Computed values

Crystal	Case	Functional	Remark	Result
HfAl2O5 in the amorphous state	reaction Al-O + H2O → Al-OH + H-O of one molecule with one Al-O bond, at one 1.75 Å bond picked as typical, with the attacked Al bonded to 4 O, and the leaving O to 1 Al and 2 Hf at angles of 96° and 126° to the bond	PBE0-D3(BJ) on r2SCAN+rVV10 geometries	a learned potential made the glass	calculated band gap at Γ of the host cell before the molecule is added 6.58 eV; calculated zone-centre energy gap of the cell before the neighbouring molecule reacts 6.36 eV
amorphous hydrogenated silicon carbide (a-SiC:H) containing 42 at.% hydrogen (Si40C44H60 model)	reaction Si-C + H2O → Si-OH + H-C of one molecule with one Si-C bond, at one 1.88 Å bond picked as typical, with the attacked Si bonded to 4 C, and the leaving C to 2 H and 2 Si at angles of 107°, 108° and 111° to the bond	PBE0-D3(BJ) on r2SCAN+rVV10 geometries	the glass is a bond-switching model	calculated band gap at Γ of the host cell before the molecule is added 4.32 eV; calculated zone-centre energy gap of the cell before the neighbouring molecule reacts 4.32 eV; calculated E_LUMO − E_HOMO at Γ for the TS cell 4.33 eV; calculated Γ-point band gap of the product supercell 4.37 eV